r2SCAN+rVV10 run on T-phase (P42/nmc) HfO2 (112) film with 8 layers of metal ions and vacuum on both sides, reference cell for hkl: 3.6 × 3.6 × 5.2 Å, adsorbate loading per face: 1 H2O per 36 Å² (remark: not checked against measurements; it may have no barrier to the lower form; only metastable) finished: energy with respect to the bulk monoclinic (P21/c) phase and isolated H2O at 0 K = 384.1 meV per cation, ΔE above the lowest-energy configuration found for the same film = 24 meV per cation
r2SCAN+rVV10 run on clean W(110) surface, reaction HfCp(NMe2)3 → C11H22HfN3* + H* (by C-H scission; HfCp(NMe2)3 = (cyclopentadienyl)tris(dimethylamido)hafnium) at a full inhibitor layer of 1-hexyne (bound by BuCCH → C6H9* + ½ H2; 5.4 per nm²), less one molecule per cell,, in-plane cell area 1.48 nm² (remark: an unconfirmed saddle) finished: partial charge of the reacting W atom at the transition state from Bader analysis = 0.57 e, partial charge of the reacting C atom at the transition state from Bader analysis = 0.55 e, partial charge of the reacting H atom at the transition state from Bader analysis = -0.26 e
HSE06-D3(BJ)//r2SCAN+rVV10 run on α-cristobalite SiO2(101) surface with 4.9 single silanols/nm², etch step (*O)GeF3 + HF(g) → *OH + GeF4(g) (HF breaking the last Ge-O back bond; once the site has reacted with 2 HF; Ge in place of the reacting Si atom; the site also has a dative bond to *OH), A_cell = 1.63 nm² (remark: the reference surface relaxed to a lower form; the saddle covers only part of the step) finished: computed transition-state bandgap of the thin slab with surface states = 7.09 eV
ωB97X-D3(BJ) run on gaseous Nb(NMe2)5, name: pentakis(dimethylamido)niobium finished: E_ZPE = 11.243 eV
rev-vdW-DF2 run on AlH2F* dissociation to AlH2* + F* on the NiAl(110) surface exposing both Al and Ni (remark: this method puts whole depositions too far uphill) finished: ΔE_rxn (species adsorbed separately) = 0.81 eV
r2SCAN+rVV10//rev-vdW-DF2 run on adsorbed (CH3)2NNH2 on ε-TaN(10-11) (N termination) (remark: the same calculation in rev-vdW-DF2 missed its lab check) finished: ΔE_ads (negative for stable adsorption) = -2.30 eV, ΔE_f (vs. CH4(g), NH3(g), H2(g)) = 1.45 eV
RPBE on r2SCAN geometries run on Be_Ta in a-TaN, avg. over sites (remark: not checked against measurements; a learned potential made the glass) finished: substitution energy relative to bulk Be and bulk Ta = 0.47 eV
HSE06 hybrid DFT run on bixbyite indium oxide [Ia-3], missing In atom, In site with O coordination number 6 and average bond distance 2.19 Å, supercell moment 0 μB for charge -1, 1 μB for charge -2, metastable atomic arrangement for charge -1 (remark: one charge is never the lowest (negative U); a lower electronic state was found) finished: mass-weighted atomic displacement between the relaxed -1 and -2 charge states = 2.25 amu^½ Å, maximum atomic displacement between charge states -1 and -2 = 0.08 Å
HSE06 hybrid DFT run on freestanding monolayer h-BN with Cr substituted at the N site finished: stable defect charge q (E_F = midgap) = 0.00 e, maximum stable defect charge q_max = 1 e, minimum stable charge state = -1 e
rev-vdW-DF2 run on MoOF3 adsorbate on Mo(321) finished: ΔZPE of adsorption = 0.02 eV, net adsorbate charge (Bader partitioning of the electron density) = -2.03 e, work-function difference between the surface with and without the adsorbate, one adsorbate per 1.11 nm² = 0.26 eV, highest adsorbate normal-mode frequency (harmonic approximation) = 500 cm⁻¹
HSE06 (partly with r2SCAN force constants) + T-matrix and Boltzmann transport run on zinc-blende AlAs [F-43m], interstitial Zn, charge +2, no free-carrier scattering, 1e20 defects/cm³ (remark: the same calculation in r2SCAN missed its lab check on dopants that give free carriers; the defect's scattering is probably a little low) finished: lattice thermal conductivity κ_L at 300 K for a boundary mean free path of 20 nm = 6.56 W m-1 K-1, lattice thermal conductivity κ_L at 300 K for a boundary mean free path of 100 nm = 13.3 W m-1 K-1, lattice thermal conductivity κ_L at 300 K for a boundary mean free path of 1000 nm = 24.7 W m-1 K-1
r2SCAN+rVV10 run on monoclinic (P21/c) ZrO2 with Gd on 6.25% of cation sites and F on 3.12% of anion sites, zero stress, one Zr30Gd2O62F2 special quasirandom structure (SQS) finished: mean Born effective charge on Gd atoms = 3.98 e, mean Born effective charge on Zr atoms = 5.28 e, mean Born effective charge on O atoms = -2.63 e, mean Born effective charge on F atoms = -1.54 e
TASK run on O vacancy–H complex near the amorphous Al2O3/bixbyite In2O3(001) interface, 1.2 Å deep in a-Al2O3, measured from interface 1 (remark: one site in one model; shallow levels aren't counted; the passivant doesn't stay bonded at the defect; includes a wider rearrangement of the stack; its depth differs with its charge) finished: energetically favoured defect charge with the Fermi level at the VB edge of bixbyite-type In2O3 = 3 e, q_stable (E_F = E_CBM of bixbyite In2O3) = 1 e
r2SCAN+rVV10 run on iPrOH adsorbed on bare TiN(100), molecular adsorption, coverage 0.86 nm⁻² finished: deformation energy of the substrate = 0.06 eV, energy cost of distorting the adsorbate from its free geometry to its adsorbed geometry = 0.02 eV, adsorbate-surface interaction energy relative to the deformed fragments = -1.02 eV, E_ads,nl (nonlocal dispersion part of the adsorption energy) = -0.31 eV
a mean-field microkinetic model on optB88-vdW//rev-vdW-DF2 (worse than guessing on published processes) run on thermal ALD of MoSi2 on Si-terminated tetragonal MoSi2(112) using MoO2Br2, Si2Cl6 and H2 in sequence, doses: 10 Pa for 2 s then 100 Pa for 10 s then 100 Pa for 10 s, with 5 s purges (remark: this model missed its lab check; some by-products' volatility is assumed; saturation is unsure, as dense layers rebuild the surface; no growth of MoSi2, with solid SiO2 favoured; that may be false, as this functional puts deposition too far uphill; not yet steady) finished: net per-cycle Mo growth at 300 °C = 0.00 atoms/nm², net per-cycle Si growth at 300 °C = 0.0060 atoms/nm², net per-cycle Mo growth at 400 °C = 0.00 atoms/nm², net per-cycle Si growth at 400 °C = 0.0097 atoms/nm²
r2SCAN ΔSCF on HSE06 geometries run on Si3N4 on Si(001), N atom (bonded to 3 Si at 1.75 to 1.79 Å; 2.9 Å from the defect's centre; 2.9 Å into the amorphous Si3N4 from the interface) at interstitial H (charge +1; 1.5 Å into the amorphous Si3N4 from the interface) in a stack (remark: atoms' shifts narrowly missed their lab check; one small model of the interface) finished: N 1s BE shift (reference: mean peak position inside the amorphous Si3N4, defect absent) = 0.81 eV
DFT-LDA run on polar orthorhombic (Pca21) Hf0.5Zr0.5O2 with Al on 12.5% of the cation sites, Si on 6.25% of the cation sites and compensating vacancies on 3.12% of the O sites, stress-free, one quasi-random Hf13Zr13Al4Si2O62 cell, single domain, axis 1 the long one and 3 along the polarization as counted from fluorite (remark: not checked against measurements; functionals disagree widely) finished: piezoelectric tensor element e33 = -0.93 C/m²
transition-state theory on rev-vdW-DF2//r2SCAN+rVV10 run on clean Ru(0001) surface, bis(ethylcyclopentadienyl)ruthenium adsorbed on a full inhibitor layer of methoxytrimethylsilane (bound by SiMe3(OMe) → SiC4H11O* + ½ H2; 2.5 per nm²), less one molecule per cell,, 1.57 nm² surface unit cell, gas-phase pressure of 10 Pa (remark: not checked against measurements; with estimated vibrations) finished: log10 of the equilibrium fractional coverage by the intact molecule at 250 °C, ignoring reactions = -7.6
r2SCAN meta-GGA run on zinc-blende Al0.67Sc0.33N doped with 18.8% Zn on the cation sublattice and compensated by 6.25% vacancies on the N sublattice, zero stress, one Al23Sc16Zn9N45 special quasirandom structure (SQS) (remark: not checked against measurements) finished: ΔE relative to wurtzite = 120.2 meV per formula unit
PBE0-D3(BJ) run on gas-phase reaction SeH(OMe) → SeH + OMe finished: length of the Se-O bond to the dissociating ligand before dissociation = 1.793 Å, total Wiberg-Mayer bond index to the leaving ligand = 0.89, relaxed force constant of the dissociating bond = 348 N/m, sum of Bader atomic charges over the leaving ligand in the reactant = -0.47 e, ΔE_elec for dissociation into unrelaxed fragments = 231 kJ mol⁻¹
r2SCAN+rVV10 run on single Ru adatom on a MoS2 monolayer (remark: this method missed its lab check on metal adatoms) finished: adsorption energy referenced to the isolated gas-phase atom (negative if bound) = -2.841 eV
transition-state theory on ωB97M(2)//PBE0-D3(BJ) run on the gas-phase reaction W(NEtMe)5 → W(NHMe)(NEtMe)4 + C2H4 (remark: not checked against measurements) finished: common logarithm of the unimolecular rate coefficient in the high-pressure limit (s⁻¹), 200 °C = -13.3, common logarithm of the unimolecular rate coefficient in the high-pressure limit (s⁻¹), 300 °C = -8.6, common logarithm of the unimolecular rate coefficient in the high-pressure limit (s⁻¹), 400 °C = -5.4
RPBE//rev-vdW-DF2 run on AlH(CH3)Cl* dissociation to AlH(CH3)* + Cl* on the IrAl(110) surface exposing both Al and Ir finished: energy of the activated complex relative to the reactant in the gas phase = -1.99 eV
r2SCAN meta-GGA run on a-InGaZnO4 (low density, 4.75 g/cc), O atom (bonded to 1 In, 1 Ga and 1 Zn; 3.48 Å from the defect) at an O vacancy (charge 0; the missing O was bonded to 1 Ga and 2 Zn; nearest metals Ga at 1.5 Å, Zn at 1.7 Å, Zn at 2.8 Å, In at 3.1 Å and Ga at 3.6 Å) (remark: not checked against measurements; a learned potential made the glass; with the core hole its sign may differ) finished: initial-state O 1s core-level shift (CLS) from the mean O binding energy in the defect-free film = -0.43 eV, O 1s binding energy shift without final-state effects, relative to the same atom in the absence of the defect = 0.05 eV
HSE06 hybrid DFT run on 4H-silicon carbide, Al–H defect pair (Al(Si)–H(i)), 4H polytype, charge -1, spin 1/2, on the quasi-cubic site of Si, about Cs symmetry, nucleus: Si with 4 C at 1.88 to 1.89 Å, 3.98 Å from the atom with the most spin (remark: this charge is never the stable one; the isotropic part lacks core polarization) finished: ²⁹Si Fermi contact term = -30.3 MHz, axial component b of the ²⁹Si hyperfine tensor (A∥ = a + 2b) = -2.94 MHz
B2GP-PLYP-D3(BJ)//ωB97X-D3(BJ) run on gaseous InH3(CO), name: carbonyltrihydridoindium (remark: not checked against measurements) finished: IE_v = 10.16 eV, adiabatic IE to a weakly bound cationic complex of fragments = 9.16 eV, AEA = 0.52 eV, vertical detachment energy (VDE) of the anion = 1.38 eV
one-shot HSE06 on r2SCAN+rVV10 orbitals and geometries run on T-phase (P42/nmc) ZrO2 (101) film with 5 layers of metal ions and vacuum on both sides, reference cell for hkl: 3.6 × 3.6 × 5.2 Å, adsorbate loading per face: 5 H2O per 45 Å² (remark: not checked against measurements; some molecules are loosely bound and turn easily; sensitive to the arrangement of H; the k-mesh can miss a band edge) finished: ionization energy (IE) on the side with the higher vacuum energy = 7.37 eV, lower of the two faces' vacuum levels minus the valence band edge energy = 6.16 eV, electron affinity (EA) at the higher-vacuum-level face = 1.84 eV, electron affinity (E_vac − E_C), lower-E_vac surface = 0.63 eV, computed bandgap (counting any surface states) = 5.53 eV
harmonic transition-state theory on optB88-vdW//rev-vdW-DF2 run on WOCl4(a) → WOCl3(a) + Cl(a) on the Si-terminated (112) face of the tetragonal polymorph of WSi2 (remark: the same calculation in rev-vdW-DF2 missed its lab check on barriers; the barrier may be too low, as DFT didn't follow the whole path; the saddle is mainly another motion than the bond's breaking) finished: log10(k_1/s⁻¹), forward step, T = 200 °C = 8.8, log10(k_1/s⁻¹), forward step, T = 300 °C = 9.4, log10(k_1/s⁻¹), forward step, T = 400 °C = 9.9, log10 of the reactive sticking coefficient at 300 °C = 0.0
r2SCAN ΔSCF run on a-HfO2 between tungsten (110) contacts, mean line of the regular W atoms inside the electrode in a stack (remark: one small model of the interface; the stack has a lower, rebuilt form) finished: W 4f7/2 core-level binding energy referenced to E_F and calibrated against one experimental peak = 31.08 eV
DFT-LDA run on polar Pca2₁ Hf0.5Zr0.5O2 containing Er on 12.5% of cation sites together with compensating O-site vacancies on 3.12% of O sites, no applied stress, random alloy modelled by one Hf14Zr14Er4O62 SQS, single-domain, axis convention: 1 the longest axis, 3 parallel to P on the fluorite-referenced branch (remark: not checked against measurements; functionals disagree widely) finished: piezoelectric coefficient d33 = -1.9 pm/V, piezoelectric strain coefficient d33,f of a laterally clamped film, along c = -1.79 pm/V
scalar-relativistic r2SCAN run on germanium–palladium neutral-atom pair in isolation, lowest of the calculated electronic states finished: energy separation of the two lowest-lying electronic configurations found at an internuclear distance of 1.8 Å = 0.54 eV, energy separation of the two lowest-lying electronic configurations found at an internuclear distance of 2 Å = 0.50 eV
DFT (PBEsol) run on zinc blende GaN with Sc on 16.7% of the cation sites, stress-free, one quasi-random Ga40Sc8N48 cell (remark: not checked against measurements) finished: ΔE relative to wurtzite = 18.2 meV per formula unit